Computed values

Crystal, Symmetry, System, Theory, Remark, Electron band mass [m₀]
monoclinic Ge2SnN4, #9, -, GLLB-SC, -, 0.16
cubic rubidium calcium cadmium chloride Rb4Ca3CdCl12, #229, -, DFT (LDA), -, 0.45
triclinic Mg2AgLi3C4O12, #1, -, DFT-PBE, -, 1.33
monoclinic SnZr2GeSi2N8, #6, -, DFT (LDA), -, 0.93
monoclinic ZrGe2SiO8, #6, -, DFT-r2SCAN, -, 0.56
cubic Sr3AsBr3, #221, -, DFT (LDA), -, 0.35
rhombohedral GeSb2Se4, #160, -, DFT (LDA), doubtful: the gap is so narrow that the bands may be inverted, 0.17
rhombohedral Bi2Se3, R-3m, "sheet, 2 layers", DFT (LDA), -, 0.09
monoclinic Al3In3AsP5, #8, -, DFT-r2SCAN, doubtful, 0.36
cubic lithium silver fluoride Li3AgF4, #229, -, revPBE+D3(BJ), -, 0.55
tetragonal sodium platinum hydride Na2PtH4, #139, -, DFT-PBEsol, -, 0.53
beta-PbO, Pbcm, -, DFT (LDA), -, 0.31
monoclinic Mo3S4Se2, #8, "nanosheet, 2 monolayers", DFT (LDA), doubtful, 0.53
triclinic rubidium silver indium bromide RbAgIn2Br8, #2, -, DFT-PBEsol, -, 0.36
monoclinic lithium aluminum gallium oxide Li3Al2GaO6, #12, -, DFT-PBE, -, 0.50
tetragonal cadmium lead oxide CdPb3O4, #99, "nanosheet, 2 monolayers", DFT (LDA), -, 0.45